Calculated properties

Formula & System & Functional & Remark & E$_{a}$ relative to separately adsorbed reactants [eV] \\
\hline
HfNCl$_{3}$* + H* → HfNCl$_{2}$* + HCl* step on the (100) surface of HfN with mixed Hf/N termination & - & rev-vdW-DF2 & this method missed its lab check; freeing the products takes more than this barrier; a much lower path may exist; the path's real top is probably higher; only an estimate, as no saddle converged; a reactant or product has no intact minimum & 2.68 \\
reaction Ru(acac)3* + O* → Ru(CH3C(O)CHC(CH2)O)(acac)2* + OH* on Ru(0001) precovered with 5.0 O per nm² & 1.59 nm² cell, acac: acetylacetonate & optB88-vdW//rev-vdW-DF2 & the same calculation in rev-vdW-DF2 missed its lab check on clean surfaces' barriers & 0.96 \\
reaction Al(CH3CH(CH2)CH3)3Br* + ZrBr3* → Al(CH3CH(CH2)CH3)2Br* + Zr(CH3CH(CH2)CH3)Br3* on Al-terminated D023-ZrAl3(110) & - & RPBE//rev-vdW-DF2 & - & 1.14 \\
reaction MoCp(CO)2(NO)* + O* → Mo(CO)2(NO)* + cyclo[CH(O)CHCHCHCH]* on Mo(110) precovered with 4.6 O per nm² & slab cell with a surface area of 1.75 nm² & optB88-vdW//rev-vdW-DF2 & the same calculation in rev-vdW-DF2 missed its lab check on clean surfaces' barriers; only an estimate, as no saddle converged; further bonds break past the saddle & 4.48 \\
*CHCCHCCHO + *O → *CHCCHCCO + *OH on Rh(100) & - & RPBE//rev-vdW-DF2 & - & 1.01 \\
elementary step Al(CH3CH(CH2)CH3)3F* + RuF4* → Al(CH3CH(CH2)CH3)2F* + Ru(CH3CH(CH2)CH3)F4* on the mixed Al/Ru termination of RuAl(110) & - & rev-vdW-DF2 & this method missed its lab check; the barrier may be too low, as DFT didn't follow the whole path & 0.96 \\
Ir(cod)* + O* ⟶ Ir* + cyclo[CH(O)CH$_{2}$CH$_{2}$CHCHCH$_{2}$CH$_{2}$CH]* over iridium(100) & cod: 1,5-cyclooctadiene & r²SCAN+rVV10//rev-vdW-DF2 & the same calculation in rev-vdW-DF2 missed its lab check; only an estimate, as no saddle converged & 2.53 \\
NH$_{3}$* + O* → NH$_{2}$* + OH* step on Sc/Si-terminated ScSi(010) in the c < a < b axis setting & - & RPBE//rev-vdW-DF2 & a lower minimum lies just before the saddle & 0.46 \\
surface step SiH$_{4}$* + Cl* → SiH$_{3}$* + HCl* on Si-terminated tetragonal MoSi$_{2}$(112) with 8.1 Cl per nm² already adsorbed & slab cell with a surface area of 1.24 nm² & r²SCAN+rVV10//rev-vdW-DF2 & the same calculation in rev-vdW-DF2 missed its lab check on clean surfaces' barriers; the surface itself rearranges; the layer has a lower arrangement that the search missed; the barrier may be too high, as the path starts above the reactants' lowest state; the layer rearranges into a higher form than its reference, and a lower one may exist; may include a further rebuilding of the surface & 2.12 \\
the reaction Ti(N(CH3)2)2Cl2* + H* → Ti(N(CH3)2)Cl2* + HN(CH3)2* on Si-terminated C49-TiSi2(021) (axes a < c < b) & - & optB88-vdW//rev-vdW-DF2 & the same calculation in rev-vdW-DF2 missed its lab check & 1.81 \\
Al(C$_{2}$H$_{5}$)$_{2}$* + CuCl* → Al(C$_{2}$H$_{5}$)$_{2}$Cl* + Cu* step on the (101) facet of θ-phase CuAl$_{2}$ with Al/Cu termination & - & optB88-vdW//rev-vdW-DF2 & the same calculation in rev-vdW-DF2 missed its lab check; the saddle is only one stage's, and another may be higher; DFT didn't follow the whole path; the top lies below the separated reactants or products & -0.01 \\
*CH$_{2}$CCH$_{2}$ + *O → *CH$_{2}$CCH + *OH on Pt(111) & - & optB88-vdW//rev-vdW-DF2 & the same calculation in rev-vdW-DF2 missed its lab check & 1.32 \\
reaction Ta(CH3O)N* + H* → TaN* + CH3OH* on N-terminated ε-TaN(10-11) & - & optB88-vdW//rev-vdW-DF2 & the same calculation in rev-vdW-DF2 missed its lab check; a much lower path may exist & 3.02 \\